Computed values

crystal & symmetry & case & theory & remark & result \\
\hline
InAl2NAs2 & P3m1, #156 & - & DFT-LDA & - & density of states within about 0.4 eV of the Fermi energy 0.132 states/eV per atom \\
PdAuAl2 & P4/mmm & - & HSE03 & - & density of states within about 0.4 eV of the Fermi energy 0.201 states/eV per atom \\
Hf5Ga3 & P63/mcm, #193 & +0.8% biaxial strain parallel to (0001) & r²SCAN & - & density of states within about 0.4 eV of the Fermi energy 0.669 states/eV per atom; strain-induced change in total energy 2.285 meV atom⁻¹; half-trace of the in-plane stress tensor (compression negative) 2.361 GPa \\
PtSSe & R-3m, #166 & R-3m chemical order, 25% hetero-pairs & rev-vdW-DF2 & - & density of states within about 0.4 eV of the Fermi energy 0.179 states/eV per atom \\
Mo3Pt5 & Pbam, #55 & - & vdW-DF-cx & - & density of states within about 0.4 eV of the Fermi energy 1.032 states/eV per atom \\
Ca3Ta2O3S4 & P63, #173 & - & HSE12s & doubtful: the average over energy may be far from the value at the Fermi level itself, and can even change the other way & density of states within about 0.4 eV of the Fermi energy 0.225 states/eV per atom \\
ScNi3Ga2 & P63/mmc & - & BLYP & - & density of states within about 0.4 eV of the Fermi energy 0.511 states/eV per atom \\
Rh4AuMg3 & I41/amd, #141 & - & DFT-LDA & - & density of states within about 0.4 eV of the Fermi energy 0.876 states/eV per atom \\
SnPTe3 & P21/m & - & r²SCAN & - & density of states within about 0.4 eV of the Fermi energy 0.349 states/eV per atom \\
Y4Au4SiGe3 & Cm & -2.4% biaxial strain in the (010) plane & r²SCAN & - & density of states within about 0.4 eV of the Fermi energy 0.349 states/eV per atom; strain-induced change in total energy 11.57 meV atom⁻¹; half-trace of the in-plane stress tensor (compression negative) -3.917 GPa \\
V4MoSi3C8 & P3m1, #156 & - & HSE & - & density of states within about 0.4 eV of the Fermi energy 0.324 states/eV per atom \\
ordered TaPtS3Te0.5Se0.5 & Cm, #8 & - & r²SCAN & - & density of states within about 0.4 eV of the Fermi energy 0.389 states/eV per atom \\
MnRh2Cd4 & P4/mmm & - & GGA-PBEsol & - & density of states within about 0.4 eV of the Fermi energy 0.543 states/eV per atom; Hill shear modulus 30.11 GPa; E_Hill 82.90 GPa; elastic tensor component C11 166.0 GPa; elastic tensor component C12 61.53 GPa; elastic tensor component C13 106.7 GPa \\
BaLi2GeS4 & P-421m, #113 & - & r²SCAN & - & density of states within about 0.4 eV of the Fermi energy 0.311 states/eV per atom; ΔE relative to the I-42m configuration 419.4 meV atom⁻¹ \\
B7N5P2 & R3m & +0.75% biaxial strain in the (11-20) plane & BEEF-vdW & - & density of states within about 0.4 eV of the Fermi energy 0.051 states/eV per atom \\
Rh2Pt4In7Sn & Pm, #6 & -0.8% uniaxial strain parallel to [100] & HSE12 & - & density of states within about 0.4 eV of the Fermi energy 0.360 states/eV per atom \\
NbW3S3Se5 & P3m1, #156 & -2% biaxial strain parallel to (0001) & GFN1-xTB (tight binding) & doubtful: it relaxed to a cell whose proportions differ from the given one's by over 8% & density of states within about 0.4 eV of the Fermi energy 0.428 states/eV per atom; strain-induced change in total energy 8.759 meV atom⁻¹; half-trace of the in-plane stress tensor (compression negative) -4.043 GPa \\
ordered Mo0.5W0.5Pt2Si3 & Pm, #6 & -2% biaxial strain parallel to (001) & OFR2 & - & density of states within about 0.4 eV of the Fermi energy 0.217 states/eV per atom \\
WVSTe3 & P3m1, #156 & - & DFT-LDA & - & density of states within about 0.4 eV of the Fermi energy 0.488 states/eV per atom \\
LiZrIrSn & P-43m & - & GGA-PBEsol & - & density of states within about 0.4 eV of the Fermi energy 0.504 states/eV per atom; ΔE relative to the F-43m configuration 284.1 meV atom⁻¹ \\
Y3P2Bi & P-3m1, #164 & - & r²SCAN & - & density of states within about 0.4 eV of the Fermi energy 0.205 states/eV per atom \\
Nb3Mo2Ru & Cmmm, #65 & +0.75% biaxial strain parallel to (001) & r²SCAN & - & density of states within about 0.4 eV of the Fermi energy 0.549 states/eV per atom; strain-induced change in total energy 2.490 meV atom⁻¹; half-trace of the in-plane stress tensor (compression negative) 3.456 GPa \\
Hf2TaVCr8 & P-4m2 & - & r²SCAN & - & density of states within about 0.4 eV of the Fermi energy 0.680 states/eV per atom; Hill shear modulus 84.16 GPa; E_Hill 224.6 GPa; elastic tensor component C11 342.8 GPa; elastic tensor component C12 156.7 GPa; elastic tensor component C13 176.5 GPa \\
W2O5 & C2/c, #15 & -1% biaxial strain parallel to (001) & GGA-PBEsol & - & density of states within about 0.4 eV of the Fermi energy 0.297 states/eV per atom; strain-induced change in total energy 2.769 meV atom⁻¹; half-trace of the in-plane stress tensor (compression negative) -3.511 GPa \\